Calculated properties

| Compound | Symmetry | Method | Remark | Excess enthalpy over a mechanical mixture of Fm$\bar{3}$m Sr$_{6}$TiO$_{8}$ and Fm$\bar{3}$m Ba$_{6}$TiO$_{8}$ [meV/atom] |
|---|---|---|---|---|
| orthorhombic Ba$_{5}$SrTiO$_{8}$ | Immm, #71 | HSEsol | doubtful: it includes the strain energy of another functional's geometry | 11.18 |